Computed values

[r2SCAN+rVV10] C16H9NO2S (P-1, triclinic): closest C–H contact distance = 1.08 Å, closest C–O contact distance = 1.21 Å, closest C–N contact distance = 1.30 Å, minimum C–C interatomic distance = 1.38 Å, closest C–S contact distance = 1.71 Å
[DFT-r2SCAN] Hf3Zr7Ga3Sb3 (P-62m): Hf-site Vzz = 9.05 ×10²¹ V/m², hafnium electric field gradient (EFG) asymmetry parameter = 0.48, unsigned quadrupole coupling constant (QCC) of Hf = 737 MHz, highest Hf NQR frequency = 154 MHz, Ga-site Vzz = 6.33 ×10²¹ V/m², gallium electric field gradient (EFG) asymmetry parameter = 0.85
[DFT-r2SCAN] Ni2RhGa3 (P4/mmm): g(EF) = 0.34 per eV per atom
[DFT-r2SCAN] AgCoSc4 (F-43m, cubic): formation enthalpy = -0.20 eV atom⁻¹